Calculated properties

Within SG4, the point defect Liᵢ (q = 0) in ordered Sn₀.₄Ge₀.₆ in C2/m (30-atom cell, Ge-rich) (remark: doubtful: it includes the strain energy of another functional's geometry) is found to have a defect formation enthalpy ΔHf of -0.16 eV.
A neutral He interstitial in HfTi2N4 in Cmcm (42-atom cell, from the pure elements) was studied in PET-OMat-S (machine-learned potential), where its defect formation enthalpy ΔHf equals 3.21 eV.